compound	space group	method	result
NdSbSe	Pnma, #62	r²SCAN	elongation of the equilibrium crystal shape 1; flatness of the Wulff polyhedron 1.021; relative area of the most exposed facet family in the Wulff construction 36 %; Wulff-averaged surface energy 0.60 J/m^2; formation energy of a 5 nm nanoparticle -1.499 eV/atom; sphericity Ψ of the equilibrium particle shape 0.93
Zr2BN	Cmcm	r²SCAN	elongation of the equilibrium crystal shape 1.02; flatness of the Wulff polyhedron 1.267; relative area of the most exposed facet family in the Wulff construction 53 %; Wulff-averaged surface energy 1.88 J/m^2; formation energy of a 5 nm nanoparticle -1.157 eV/atom; sphericity Ψ of the equilibrium particle shape 0.86
TiNi4P2	P42/mnm	r²SCAN	elongation of the equilibrium crystal shape 1; flatness of the Wulff polyhedron 1.06; Wulff-averaged surface energy 1.87 J/m^2; formation energy of a 5 nm nanoparticle -0.554 eV/atom; sphericity Ψ of the equilibrium particle shape 0.95; area fraction of {001} facets in the Wulff shape 1.7 %
Hf2PbC	P63/mmc, #194	r²SCAN	elongation of the equilibrium crystal shape 1; flatness of the Wulff polyhedron 1.012; relative area of the most exposed facet family in the Wulff construction 39 %; Wulff-averaged surface energy 1.60 J/m^2; formation energy of a 5 nm nanoparticle -0.496 eV/atom; sphericity Ψ of the equilibrium particle shape 0.94
ordered Zr0.125Ti0.875N	Fm-3m, #225	r²SCAN	elongation of the equilibrium crystal shape 1; flatness of the Wulff polyhedron 1; Wulff-averaged surface energy 1.463 J/m^2; formation energy of a 5 nm nanoparticle -1.777 eV/atom
CaMnO3	Pnma, #62	r²SCAN	elongation of the equilibrium crystal shape 1; Wulff-averaged surface energy 1.363 J/m^2; formation energy of a 5 nm nanoparticle -2.509 eV/atom
RbB3O5	P212121, #19	r²SCAN	elongation of the equilibrium crystal shape 1.18; flatness of the Wulff polyhedron 2.534; relative area of the most exposed facet family in the Wulff construction 33 %; Wulff-averaged surface energy 0.46 J/m^2; formation energy of a 5 nm nanoparticle -2.522 eV/atom; sphericity Ψ of the equilibrium particle shape 0.77
Sc6Cu2O	P21/c, #14	r²SCAN	elongation of the equilibrium crystal shape 1.05; flatness of the Wulff polyhedron 1.029; relative area of the most exposed facet family in the Wulff construction 20 %; Wulff-averaged surface energy 1.56 J/m^2; formation energy of a 5 nm nanoparticle -0.649 eV/atom; sphericity Ψ of the equilibrium particle shape 0.97